Calculated properties

Crystal; Space group; Case; Functional; Result
IrLaO6Sb; P312; biaxial ε_∥ = -1.5%, (0001) plane; DFT (r2SCAN); strain normal to the (0001) plane 1.956 %
GeHf2O8Sn; Cmmm; -; SG4; bulk modulus 216 GPa
Pb3SiC; Ima2; -; TPSS; density of states within about 0.2 eV of the Fermi level 0.304 states/eV per atom
SnGe3Si6; Imm2; -; DFT (r2SCAN); computed band gap 0.26 eV